DFT results

| Crystal | Symmetry | Case | Functional | Remark | Result |
|---|---|---|---|---|---|
| Al2Ga3BN6 | P3m1, #156 | - | DFT (PBEsol) | - | ΔHf -0.81 eV/atom |
| IrCu2 | P-3m1 | - | DFT (PBEsol) | - | lowest zone-center optical phonon frequency (negative if imaginary) 92.96 1/cm; ab-plane electron-phonon resistivity at 300 K 9.642 μΩ cm; 300 K lattice-scattering resistivity along c 7.733 μΩ cm; λep 0.296; electron mean free path λ (300 K) 10.50 nm |
| Pt5Ge | C2/m, #12 | - | HSE03 | - | volume 15.2 Å³ per atom |
| AlCuSc2 | P4/mmm, #123 | - | r2SCAN meta-GGA | - | electronic density of states near the Fermi level (within about 0.2 eV) 0.603 states/eV per atom; avg. Fermi velocity vF 3.737 10⁵ m/s; unscreened plasma energy averaged over polarisation directions 4.105 eV; Drude plasma frequency for light polarized in the basal plane 4.066 eV; Drude ħω_p (c-axis component) 4.181 eV; product of resistivity and electron mean free path, averaged over directions 13.40 10⁻¹⁶ Ω m² |
| ordered AlP0.8Sb0.2 | I-4, #82 | (001) biaxial strain, ε∥ = -4.5%, ε⊥ = 0 | GFN1-xTB (tight binding) | - | strain energy per atom 49.84 meV per atom; average in-plane stress (tensile positive) -9.097 GPa |
| InLa2CaS | P4/mmm, #123 | - | WC | - | electronic density of states near the Fermi level (within about 0.2 eV) 0.570 states/eV per atom; GH 28.76 GPa; isotropic Young's modulus in the Voigt–Reuss–Hill (VRH) scheme 72.76 GPa; elastic stiffness constant C11 141.4 GPa; elastic stiffness constant C12 9.76 GPa; elastic stiffness constant C13 14.60 GPa |
| ZnPt2Au | I-4m2, #119 | (001) biaxial strain, ε∥ = -3%, ε⊥ = 0 | r2SCAN meta-GGA | - | lowest zone-center optical phonon frequency (negative if imaginary) 101.5 1/cm |
| Be2Si2P3Sb | C2 | - | DFT (PBEsol) | doubtful | one-third of the trace of the high-frequency dielectric tensor 11.37; n∞ (orientational average) 3.372 |
| In2AlN3 | P-3m1 | -0.8% biaxial strain in the (0001) plane | HSE06 hybrid DFT | - | theoretical direct band gap 2.349 eV |
| Ga2Pt2YSr | P-3m1, #164 | - | vdW-DF | - | electronic density of states near the Fermi level (within about 0.2 eV) 0.557 states/eV per atom |
| PbBaSSe | R3m, #160 | - | r2SCAN meta-GGA | without LO-TO splitting | highest-frequency Γ mode without LO–TO splitting 196 1/cm |
| AsSeCl | C2/m, #12 | at 4 gigapascals | optB88-vdW | - | theoretical direct band gap 1.288 eV |
| BiSbS2Te | Cm, #8 | - | DFT-LDA | - | theoretical energy gap 0.45 eV |
| NiCo4 | Immm, #71 | - | r2SCAN meta-GGA | - | length of lattice vector a 2.469 Å; length of lattice vector b 3.504 Å; cell length c 12.39 Å; volumetric mass density 9.126 g/cm3; average distance from each atom to its closest neighbor 2.467 Å; shortest Ni–neighbor distance in the first coordination shell 2.469 Å |
| PtIrCa2N2 | Pmmm, #47 | - | revTPSS | - | electronic density of states near the Fermi level (within about 0.2 eV) 0.299 states/eV per atom |
| CdLiSeI | R3m, #160 | - | PET-OMat-S (machine-learned potential) | - | ΔHf -0.95 eV/atom |